Simulation summary

1. monoclinic SnHgAg2S3Se (space group #8), +2% [010] uniaxial strain: BEEF-vdW E(ε) − E(0) 1.146 meV/atom, uniaxial normal stress (compression negative) 0.684 GPa
2. ZrSi2CGe2 (space group Imm2), +1.5% biaxial strain in the (100) plane: DFT (PBEsol) mean atomic volume 18.9 A^3/atom
3. orthorhombic MgRb2I3Cl (space group #71): DFT (PBEsol) bulk modulus B 17 GPa
4. CdZn2Te3 (space group P31m): r²SCAN+D3(BJ) mean atomic volume 30.1 A^3/atom
5. Ga2SbTe3Se (space group Cm): DFT (PBEsol) mean atomic volume 28.4 A^3/atom
6. cubic Ta-Rh compound Ta3Rh (space group #225): MS0 mean atomic volume 16.3 A^3/atom
7. orthorhombic Ti-Hf-Nb-In compound Ti6Hf2NbIn3 (space group #65): optB86b-vdW (remark: doubtful: it includes the strain energy of another functional's geometry) energy of mixing ΔE_mix (reference states: Ti2NbIn and Ti2HfIn, both in space group P4/mmm) 5.939 meV/atom
8. monoclinic Sn2HfSe5Te (space group #8): r²SCAN+rVV10 average distance from the Sn site to its 6 nearest neighbors 2.757 Å
9. tetragonal SrMgPdGe2 (strontium magnesium palladium germanide) (space group #119): PET-OMat-S (machine-learned potential) bulk modulus B 61 GPa
10. monoclinic ZnHgO2 (zinc mercury oxide) (space group #15), (001)-plane biaxial strain: -4.5%, cell clamped out of plane: CHGNet 0.3.0 (machine-learned potential) E(ε) − E(0) 40.62 meV/atom, mean biaxial stress (tension positive) -12.04 GPa
11. tetragonal Fe-Co-Ga compound Fe3Co4Ga (space group #123): HISS calculated energy band gap 0.00 eV
12. trigonal Ca2YS3 (calcium yttrium sulfide) (space group #164): DFT (PBEsol) minimum optical phonon frequency ω_min at the Γ point (imaginary modes negative) 121.2 cm^-1, phonon-induced electrical resistivity parallel to the basal plane at 300 K 22.86 uOhm cm, phonon resistivity ρph parallel to c at T = 300 K 98.40 uOhm cm, electron-phonon interaction constant lambda 0.258, electronic mean free path at T = 300 K 9.176 nm